{"compound": "antipolar orthorhombic (Pbca) ZrO2 with Gd on 6.25% of the cation sites and compensating vacancies on 1.56% of the O sites", "system": "clamped to the polar phase's (001) plane at +3% biaxial strain, in its own lowest orientation, one quasi-random Zr30Gd2O63 cell", "method": "r²SCAN", "remark": "not checked against measurements", "shortest pseudocubic lattice parameter [Å]": 4.949, "second-longest pseudocubic lattice parameter [Å]": 5.252, "maximum pseudocubic lattice parameter [Å]": 5.451}